| Compound | Space group | System | Theory | Result |
|---|---|---|---|---|
| NbAl3 | Pm-3m | - | DFT (LDA) | density of states within about 0.2 eV of the Fermi level 0.557 states/eV per atom; mean Fermi velocity 5.290 10⁵ m/s |
| Ti4SiC2As | P-6m2 | - | r²SCAN+SOC | density of states within about 0.2 eV of the Fermi level 0.395 states/eV per atom |
| VAu3 | P4/mmm | on the lattice of NbAu3 | HISS | density of states within about 0.2 eV of the Fermi level 0.497 states/eV per atom; mean Fermi velocity 5.522 10⁵ m/s |
| CaAg5Si | P4/mmm | - | PBEsol+SOC | density of states within about 0.2 eV of the Fermi level 0.338 states/eV per atom |
| NbHfB2 | Amm2 | on the lattice of NbWB2 | DFT (LDA) | density of states within about 0.2 eV of the Fermi level 0.384 states/eV per atom; mean Fermi velocity 4.836 10⁵ m/s |
| AuAg | Pmmn | - | DFT (LDA) | density of states within about 0.2 eV of the Fermi level 0.331 states/eV per atom |
| Ca3In2Al | P4/mmm | - | DFT-HSE06 | density of states within about 0.2 eV of the Fermi level 0.353 states/eV per atom |
| AuAs | Cmcm | - | DFT-PBEsol | density of states within about 0.2 eV of the Fermi level 0.362 states/eV per atom; mean Fermi velocity 6.542 10⁵ m/s |
| ZrCuPdAl | F-43m | - | DFT (LDA) | density of states within about 0.2 eV of the Fermi level 0.397 states/eV per atom; mean Fermi velocity 4.316 10⁵ m/s |
| Sn2Ge5C | R3m | - | DFT-PBEsol | density of states within about 0.2 eV of the Fermi level 0.257 states/eV per atom; elastic constant C11 93.07 GPa; elastic constant C12 33.99 GPa; elastic constant C13 11.49 GPa; elastic constant C33 61.91 GPa; elastic constant C44 -1.84 GPa |
| Al4In3Ga | P4/mmm | - | DFT-HSE06 | density of states within about 0.2 eV of the Fermi level 0.415 states/eV per atom |
| MnRuNiAl | F-43m | +1.5% uniaxial strain along [001] | DFT-HSE06 | density of states within about 0.2 eV of the Fermi level 0.352 states/eV per atom; spin polarisation near the Fermi level 26.04 %; largest spin moment on one atom 3.995 μB; energy relative to the unstrained cell 1.700 meV/atom; uniaxial stress, positive in tension 2.745 GPa |